DFT results

* Nb₃AtBr₇ (P3m1, trigonal): r2SCAN+rVV10 nearest neighbours (Nb–Br) 2.58 Å, nearest neighbours (Nb–At) 2.83 Å
* NbRu3 (I4/mmm): r2SCAN nearest neighbours (Nb–Ru) 2.73 Å, nearest neighbours (Ru–Ru) 2.73 Å
* Sr₂Ag₂NpS₅ (C2/m, monoclinic): r2SCAN nearest neighbours (Ag–S) 2.52 Å, nearest neighbours (Np–S) 2.66 Å, nearest neighbours (Sr–S) 3.01 Å
* Ti₃Pd₄ (R-3, rhombohedral): r2SCAN nearest neighbours (Ti–Pd) 2.60 Å, nearest neighbours (Pd–Pd) 2.70 Å
* C9H10N6O9Zn (P-1): r2SCAN+rVV10 nearest neighbours (Zn–O) 2.03 Å
* Ba₃Ce₂PaP₆ (C2/m, monoclinic): r2SCAN+rVV10 nearest neighbours (Pa–P) 2.80 Å, nearest neighbours (Ce–P) 2.92 Å, nearest neighbours (Ba–P) 3.24 Å
* RbRhF₄ (I4/mcm, tetragonal): r2SCAN nearest neighbours (Rh–F) 1.97 Å, nearest neighbours (Rb–F) 2.97 Å
* Ca₂YZn (P4mm, tetragonal): r2SCAN nearest neighbours (Y–Zn) 3.02 Å, nearest neighbours (Ca–Zn) 3.21 Å, nearest neighbours (Ca–Ca) 3.66 Å
* Ce₃ZrO₇ (Cmcm, orthorhombic): r2SCAN+U nearest neighbours (Zr–O) 2.10 Å, nearest neighbours (Ce–O) 2.27 Å
* CuMgScTe3 (P21/m): r2SCAN+rVV10 nearest neighbours (Cu–Cu) 2.61 Å, nearest neighbours (Cu–Te) 2.61 Å, nearest neighbours (Sc–Te) 2.88 Å, nearest neighbours (Mg–Te) 2.99 Å
* NiRh₅Ga₆ (C2/m, monoclinic): r2SCAN nearest neighbours (Rh–Ga) 2.54 Å, nearest neighbours (Ni–Ga) 2.56 Å
* Ba₃LaZn₄ (P4/mmm, tetragonal): r2SCAN nearest neighbours (Zn–Zn) 3.15 Å, nearest neighbours (La–Zn) 3.23 Å, nearest neighbours (Ba–Zn) 3.47 Å
* GaNpO₄(OH)₂ (P-1, triclinic): r2SCAN nearest neighbours (O–H) 0.97 Å, nearest neighbours (Np–O) 1.89 Å, nearest neighbours (Ga–O) 1.90 Å
* BiCu₂Cl₆ (C2, monoclinic): r2SCAN+U+rVV10 nearest neighbours (Cu–Cl) 2.16 Å, nearest neighbours (Bi–Cl) 2.62 Å
* Ca₂Ni₃AlP₄ (P-4m2, tetragonal): r2SCAN nearest neighbours (Ni–P) 2.26 Å, nearest neighbours (Al–P) 2.42 Å, nearest neighbours (Ca–P) 2.99 Å
* CuMn₂Cl₆ (C2/m, monoclinic): r2SCAN+U+rVV10 nearest neighbours (Cu–Cl) 2.25 Å, nearest neighbours (Mn–Cl) 2.46 Å
* Y₂CdF₈ (C2/m, monoclinic): r2SCAN nearest neighbours (Y–F) 2.22 Å, nearest neighbours (Cd–F) 2.27 Å
* LaBiO₂S (P2₁/m, monoclinic): r2SCAN nearest neighbours (Bi–O) 2.21 Å, nearest neighbours (La–O) 2.39 Å, nearest neighbours (La–S) 2.91 Å
* Hf2Co2PdAl5 (P4/mbm): r2SCAN nearest neighbours (Co–Al) 2.42 Å, nearest neighbours (Hf–Co) 2.59 Å, nearest neighbours (Pd–Al) 2.75 Å
* AgAu₆Ga (Amm2, orthorhombic): r2SCAN nearest neighbours (Au–Au) 2.86 Å, nearest neighbours (Au–Ga) 2.87 Å, nearest neighbours (Ag–Au) 2.88 Å
* Ca₂ZnN₂ (C2/m, monoclinic): r2SCAN nearest neighbours (Zn–N) 1.92 Å, nearest neighbours (Ca–N) 2.33 Å
* Tl₂HfSnTe₄ (P2/m, monoclinic): r2SCAN+rVV10 nearest neighbours (Hf–Te) 2.89 Å, nearest neighbours (Sn–Te) 3.09 Å, nearest neighbours (Tl–Te) 3.33 Å
* FrCuF₃ (I4/mcm, tetragonal): r2SCAN nearest neighbours (Cu–F) 1.84 Å, nearest neighbours (Fr–F) 3.12 Å
* (SCl3)(AsF6) (P212121): r2SCAN+rVV10 nearest neighbours (As–F) 1.73 Å, nearest neighbours (S–Cl) 1.98 Å
* Bi₂Pd₃O₈ (C2/m, monoclinic): r2SCAN nearest neighbours (Pd–O) 1.99 Å, nearest neighbours (Bi–O) 2.26 Å
* C11H16Cl3N3OV (P21): r2SCAN+rVV10 nearest neighbours (N–H) 1.03 Å, nearest neighbours (H–C) 1.08 Å, nearest neighbours (N–C) 1.15 Å, nearest neighbours (C–C) 1.38 Å, nearest neighbours (V–O) 1.58 Å, nearest neighbours (H–Cl) 2.21 Å
* LaBiCu2O2Te2 (P4mm): r2SCAN nearest neighbours (Bi–O) 2.35 Å, nearest neighbours (La–O) 2.40 Å, nearest neighbours (Cu–Te) 2.64 Å
* Ag₇Zn₃Ga₂ (Fmmm, orthorhombic): r2SCAN nearest neighbours (Ag–Ga) 2.82 Å, nearest neighbours (Ag–Zn) 2.82 Å, nearest neighbours (Ag–Ag) 2.84 Å
* NaPaTiO₅ (C2/c, monoclinic): r2SCAN nearest neighbours (Ti–O) 1.81 Å, nearest neighbours (Pa–O) 2.13 Å, nearest neighbours (Na–O) 2.30 Å
* La₆Mg₅Bi (Cmmm, orthorhombic): r2SCAN nearest neighbours (La–Mg) 3.34 Å, nearest neighbours (La–Bi) 3.43 Å
* LaMgCu₅ (Pnma, orthorhombic): r2SCAN nearest neighbours (Cu–Cu) 2.47 Å, nearest neighbours (Mg–Cu) 2.73 Å, nearest neighbours (La–Cu) 2.94 Å
* Sc₃SnS₆ (R-3, rhombohedral): r2SCAN nearest neighbours (Sc–S) 2.52 Å, nearest neighbours (Sn–S) 2.54 Å